Simulation summary

| Formula | Case | Theory | Remark | Result |
|---|---|---|---|---|
| polar o-phase (Pca21) HfO2 (010) film with 6 layers of metal ions and vacuum on both sides | polarization along c, HF adsorbed on both sides, 2 per side per 26 Å² surface cell | r²SCAN+rVV10 | not checked against measurements | effective coordination number in cation layer 1 (counted from the surface, mean of both faces) 6.6; effective coordination number in cation layer 2 (counted from the surface, mean of both faces) 6.8; effective coordination number in cation layer 3 (counted from the surface, mean of both faces) 6.8 |
| polar o-phase (Pca21) Hf0.5Zr0.5O2 (101) film with 8 layers of metal ions and vacuum on both sides | polar axis along c, alternating Hf and Zr planes, 4 H2O adsorbed on each surface and 1 H⁺ transferred from the positive to the negative surface per 37 Å² cell | r²SCAN+rVV10 | not checked against measurements | effective coordination number in cation layer 1 (counted from the polarization's positive face) 7.0; effective coordination number in cation layer 2 (counted from the polarization's positive face) 6.7; effective coordination number in cation layer 3 (counted from the polarization's positive face) 6.8; effective coordination number in cation layer 4 (counted from the polarization's positive face) 6.7; effective coordination number in cation layer 5 (counted from the polarization's positive face) 6.8; effective coordination number in cation layer 6 (counted from the polarization's positive face) 6.7 |
| unsupported (110) slab of rutile TiO2 (space group P42/mnm) containing 6 cation layers | clean surface | r²SCAN+rVV10 | not checked against measurements | effective coordination number in cation layer 1 (counted from the surface, mean of both faces) 5.0; effective coordination number in cation layer 2 (counted from the surface, mean of both faces) 5.6; effective coordination number in cation layer 3 (counted from the surface, mean of both faces) 5.7 |
| slab model of the tetragonal ZrO2 (110) surface (P42/nmc, free-standing, 6 cation layers) | orientation given for a 3.6 × 3.6 × 5.2 Å bulk cell, uncapped film at its equilibrium in-plane lattice constants, areas referred to the as-cut film | r²SCAN+rVV10 | not checked against measurements | effective coordination number in cation layer 1 (counted from the surface, mean of both faces) 4.9; effective coordination number in cation layer 2 (counted from the surface, mean of both faces) 6.55; effective coordination number in cation layer 3 (counted from the surface, mean of both faces) 6.9 |